DFT results

crystal, symmetry, system, functional, remark, result
the reaction ScCl3* → ScCl2* + Cl* on Al/Sc-terminated Al3Sc(111) precovered with 16.4 Al per nm², -, 1.16 nm² cell, RPBE//rev-vdW-DF2, "the barrier may be too high, as the path starts above the reactants' lowest state; the surface itself rearranges; the layer rearranges into a lower form than its reference", "energy of the transition state relative to the gas-phase reactant -0.82 eV; energy of the transition state less that on the clean surface, both relative to the gas 0.29 eV"
HZO, "P-1, triclinic", "bismuth substituting for hafnium, ordered alloy, elemental reference states for all atomic chemical potentials", r2SCAN with HSE06 band edges, not checked against measurements, formation energy with Fermi level in mid gap 8.43 eV; most stable charge with Fermi level in mid gap -1 e
α-alumina, -, "oxygen monovacancy (V_O), q = +2, defect density 1×10²⁰ cm⁻³, without phonon-carrier scattering, orientational average", HSE06 (partly with r2SCAN force constants) + T-matrix and Boltzmann transport, the same calculation in r2SCAN missed its lab check on dopants that give free carriers; the defect's scattering is probably a little low; a lower structure may have been missed; this charge state may not be the stable one, lattice thermal conductivity at 200 K 53.3 W/(m K); lattice thermal conductivity at 400 K 22.5 W/(m K); lattice thermal conductivity at 600 K 15.0 W/(m K)
a Si dangling bond (backed by three O) near the interface of SiO2 on Si0.75Ge0.25(001) strained to Si, -, 3.6 Å into the amorphous SiO2 from interface 2, HSE, one site in one model; one charge is only metastable; this method missed its lab check, mass-weighted displacement ΔQ between the charge states (+1/0) 3.4 amu^½ Å
gas-phase reaction [Ge(NEtMe)2]2 → 2 Ge(NEtMe)2, -, -, PBE0-D3(BJ), not checked against measurements, dissociation enthalpy at 298 K 71.3 kJ/mol; reaction entropy at 298 K and 1 bar 206 J/(mol K)
wurtzite AlN doped with 33.3% Lu on the cation sites, -, "(0001) film, in-plane biaxial strain -1%, a single quasi-random Al32Lu16N48 configuration, best (lowest) unconstrained path found for reversing P in 48 f.u.", GGA-PBEsol, not checked against measurements, switching barrier 52.8 meV per formula unit
the gas-phase reaction Hf(OiPr)4 → Hf(OH)(OiPr)3 + propene, -, -, transition-state theory on r2SCAN-D4//PBE0-D3(BJ), not checked against measurements, log10 of the high-pressure rate constant in s⁻¹ (200 °C) -13.5; log10 of the high-pressure rate constant in s⁻¹ (300 °C) -8.7; log10 of the high-pressure rate constant in s⁻¹ (400 °C) -5.3
"SiH3(NEt2) adsorbed on hydroxylated anatase TiO2(001), with 4.7 terminal OH per nm²", -, associative (non-dissociative) adsorption at 0.78 nm⁻², RPBE-D3//r2SCAN+rVV10, "not checked against measurements; the real surface's reconstruction is left out; at best metastable, as a reacted form is lower in r2SCAN+rVV10", adsorption energy (negative if bound) -0.45 eV
amorphous In-Ga oxide (In:Ga = 1:1), -, "Ga atom (bonded to 5 O; 3.84 Å from the defect) at an O vacancy (charge +2; the missing O was bonded to 3 In and 1 Ga; nearest metals In at 2.2 Å, Ga at 2.3 Å, In at 2.5 Å, In at 2.6 Å and Ga at 3.8 Å)", r²SCAN, such values missed their lab check; a learned potential made the glass, quadrupole coupling C_Q of ⁷¹Ga 22.6 MHz; field-gradient asymmetry η 0.16
gaseous CoF2Cl, -, name: chlorodifluorocobalt, ωB97M-V//ωB97X-D3(BJ), a ground state's spin is unsure, change in the cation's energy on relaxing from the neutral's geometry -0.34 eV
gaseous RuBr2(CO)⁺, -, "quartet, cation of: dibromo(carbonyl)ruthenium", PBE0-D3(BJ)//ωB97X-D3(BJ), a ground state's spin is unsure, electronic energy of the doublet relative to the quartet 0.16 eV
gas-phase dissociation AlMeBr → AlMe + Br, -, -, ωB97M-V//ωB97X-D3(BJ), not checked against measurements, bond dissociation energy at 0 K 2.76 eV
the gas-phase dissociation SiH3(tBu) → SiH2(tBu) + H, -, -, r2SCAN-D4//ωB97X-D3(BJ), not checked against measurements, bond dissociation energy at 0 K 3.74 eV
the reaction CH2C* → CHC* + H* on Ir(111) precovered with 3.9 I per nm², -, 1.03 nm² cell, r2SCAN+rVV10//rev-vdW-DF2, the same calculation in rev-vdW-DF2 missed its lab check on clean surfaces' barriers, "activation barrier from the adsorbed reactant 1.60 eV; reverse activation barrier from the separately adsorbed products 0.75 eV; energy of the transition state less that on the clean surface, both relative to the gas 0.58 eV"
pristine (100) surface of TiN, -, "reaction MoCp2H2 → MoH2(C5H5)* + C5H5* (MoCp2H2 = bis(cyclopentadienyl)dihydridomolybdenum) at a full inhibitor layer of acetylacetone (enol) (bound by Hacac → C5H7O2* + ½ H2; 3.4 per nm²), less one molecule per cell,, supercell area 1.78 nm², p_gas = 10 Pa", transition-state theory on r2SCAN+rVV10, "not checked against measurements; a structure isn't fully relaxed; from a constrained structure, not a true saddle; its electronic state is in doubt; the final products' energy is unknown; with estimated vibrations", "log10 of the net rate per site in s⁻¹, ignoring competing reactions (150 °C) -40.2; log10 of the net rate per site in s⁻¹, ignoring competing reactions (250 °C) -32.7; log10 of the net rate per site in s⁻¹, ignoring competing reactions (350 °C) -27.6"
copper interstitial in amorphous Al2SiO5, -, "charge +2, Fermi level at the gap centre, ⟨lowest-energy site⟩ averaged over the simulation cells", HSE06 on r2SCAN geometries, not checked against measurements; a learned potential made the glass, solution energy (against a free Cu atom) -1.01 eV
"SrHfO3 in the perovskite structure with 1 Mg and 2 La substituting for Hf and Sr, respectively, per 8 f.u.", -, "lowest-energy configuration found, zero stress, space group P1, pseudocubic axes with a ≤ b ≤ c", DFT-LDA, the same calculation in PBEsol on the r2SCAN+rVV10 structure missed its lab check, optical permittivity along a 4.46; optical permittivity along b 4.53; optical permittivity along c 4.52
the gas-phase reaction SbH2(SMe) → SbH + MeSH, -, -, PBE0-D3(BJ), not checked against measurements; the products need a change of spin, activation enthalpy at 298 K (one step) 146.9 kJ/mol; activation entropy at 298 K and 1 bar (one step) 5 J/(mol K)
amorphous SiO2 surface with an OH density of 4.1 nm⁻², -, "reaction O-H* + HfCp(NMe2)3 → O-Hf(C5H5)(NMe2)2* + HNMe2 (HfCp(NMe2)3 = (cyclopentadienyl)tris(dimethylamido)hafnium) at a full inhibitor layer of butanoic acid (bound by nPrCOOH + OH* → C4H7O2* + H2O; 3.4 per nm²), slab cell with a surface area of 1.45 nm²", rev-vdW-DF2//r2SCAN+rVV10, "not checked against measurements; from a constrained structure, not a true saddle; one patch of a glass that a learned potential made; the slab has a lower form", "transition-state energy (relative to the separated reactants) 0.50 eV; activation barrier (from the adsorbed state) 1.29 eV; shift of the transition-state energy by the inhibitor (inhibited less uninhibited surface, each at its best site) 1.97 eV"
H_i near the a-Al2O3/a-In3GaZn2O8 interface, -, "0.2 Å deep in the amorphous Al2O3 measured from interface #2, number of bonds: 1 to O for charge +1 e, 1 to Ga for charge -1 e", TASK, one site in one model; one charge is only metastable; its depth differs with its charge; the same calculation in HSE06 missed its lab check, transition level above valence band of amorphous In3GaZn2O8 (+1/-1) 2.67 eV
surface decomposition of CHNH* to HCN* + H* on the Al termination of θ-CuAl2(001), -, -, harmonic transition-state theory on rev-vdW-DF2, this method missed its lab check on barriers, log10 of the forward rate constant in s⁻¹ (200 °C) -2.6; log10 of the forward rate constant in s⁻¹ (300 °C) 0.1; log10 of the forward rate constant in s⁻¹ (400 °C) 2.1
hexagonal rhenium diboride, -, r2SCAN-relaxed structure, PBEsol + Boltzmann transport with a constant mean free path, the same calculation in r2SCAN missed its lab check; the mean Hall coefficient's sign depends on the scattering that is assumed; so anisotropic that a polycrystal's value can lie far from the mean, ordinary weak-field Hall coefficient at 295 K (negative if electron-like) (field along a) 1.74 ×10⁻¹⁰ m³/C; ordinary weak-field Hall coefficient at 295 K (negative if electron-like) (field along c) -1.87 ×10⁻¹⁰ m³/C; ordinary weak-field Hall coefficient at 295 K (negative if electron-like) (averaged over directions) 0.534 ×10⁻¹⁰ m³/C
zinc blende boron phosphide, "F-43m, cubic", interstitial hydrogen, DD-RSH-CAM, not checked against measurements, zero phonon line (hole capture at charge 0) 0.98 eV; relaxation energy (hole capture at charge 0) 0.26 eV; mean phonon energy (hole capture at charge 0) 126 meV; classical barrier to nonradiative capture (hole capture at charge 0) 0.51 eV; emission peak if radiative (hole capture at charge 0) 0.72 eV; emission width at 300 K (hole capture at charge 0) 0.43 eV
beta-silicon nitride, "P6_3/m, hexagonal", "silicon self-interstitial, charge-state-specific ground-state geometry", r²SCAN, the spin is unsure; not checked against measurements, lowest principal value of the elastic dipole (positive if it expands the crystal) (charge 0) 0.9 eV; middle principal value of the elastic dipole (positive if it expands the crystal) (charge 0) 8.1 eV; highest principal value of the elastic dipole (positive if it expands the crystal) (charge 0) 17.7 eV
a shorted capacitor of polar (Pca21) Hf0.5Zr0.5O2 (001) between Mo(110) electrodes, -, "8 cation planes thick, ordered alloy, bcc Mo strained to fit the film, abrupt single-domain model, polarization counted from cubic fluorite, with Al in place of all the outermost cations and 1/2 O removed for each outermost cation at its top interface, at the top electrode", PBEsol with a finer k-mesh on r2SCAN+rVV10 geometries, the same calculation in r2SCAN+rVV10 missed its lab check; includes any change in the interface's bonding, change in the electron barrier on polarization switching (pointing away from the electrode minus toward it) 1.60 eV
non-crystalline In–Ga–Zn oxide with [In]:[Ga]:[Zn] = 10:1:1, -, "O atom (bonded to 2 In and 1 Ga; 2.94 Å from the defect) at interstitial H (charge +1; as a hydroxyl; nearest metals Ga at 2.4 Å, In at 2.6 Å, In at 2.9 Å, In at 3.1 Å and In at 3.3 Å)", r²SCAN, such values missed their lab check; a learned potential made the glass; includes a lasting rearrangement of the glass, quadrupole coupling C_Q of ¹⁷O 4.77 MHz; field-gradient asymmetry η 0.20
polar Pca2₁ phase of HfO2 with 75 cat.% Zr, -, "stress-free, Zr24Hf8O64 SQS supercell, one configuration", r2SCAN+rVV10, not checked against measurements, Hill bulk modulus 217 GPa; Hill shear modulus 113 GPa
third transition state in the aqueous cleavage of the Hf-O bond of Hf(OH)3-OHf(OH)3 (a cluster model of HfO2) by HO2⁻ (keeping its O-O bond), -, "3 further explicit waters, etchant at 1 mol/L, a path on which the metal first binds the new group; at this point: Hf-O breaks", B3LYP-D4/C-PCM, -, Hf-O distance (bond to the leaving group) 3.183 Å; magnitude of the imaginary frequency 79 cm-1
gas-phase ion-pair formation e⁻ + AsEt3 → AsEt2⁻ + C2H5⁺ + e⁻, -, -, CCSD(T)//ωB97X-D3(BJ), not checked against measurements, thermochemical threshold energy at 0 K 9.87 eV
gas-phase reaction TaCl4 → TaCl3 + Cl, -, -, RPBE//PBE0-D3(BJ), a ground state's spin is unsure, reaction enthalpy at 298 K 405.8 kJ/mol
wurtzite ZnO, P63mc, "P on O's site, charge 0, spin 1/2, about C1 symmetry, nucleus: Zn with 3 O at 1.94 to 1.97 Å and 1 P at 2.27 Å, 2.27 Å from the atom with the most spin", r2SCAN on HSE06 geometries, the isotropic part lacks core polarization, isotropic ⁶⁷Zn hyperfine coupling a 6.68 MHz; axial ⁶⁷Zn hyperfine coupling b (A∥ = a + 2b) 5.57 MHz
*CH3C(C)CHC(CH3)CHO + *O → *CH3C(C)CC(CH3)CHO + *OH on Ru(10-11), -, -, optB88-vdW//rev-vdW-DF2, not checked against measurements, reaction energy (each species adsorbed separately) 0.44 eV